Computed values

crystal, method, remark, result
free-standing 2H-MoS2 monolayer with F replacing one S atom and a neighbouring S atom missing from the same plane, HSE06, "a lower bound, as the guest's own compounds aren't counted; not checked against measurements", "E_f (q = 0, Mo-rich, μ_F from F2 gas) -0.67 eV; E_f (q = 0, S-rich, μ_F from F2 gas) 2.25 eV"
free-standing 2H-WS2 monolayer with Cl replacing one S atom and a neighbouring S atom missing from the same plane, HSE06, not checked against measurements, neutral formation energy with elemental references Cl2 gas and α-sulfur 4.33 eV
palladium ad-atom on a single freestanding sheet of 2H-phase WSe2, rev-vdW-DF2, not checked against measurements, "zero-charge defect formation energy, bulk fcc palladium reservoir 2.05 eV"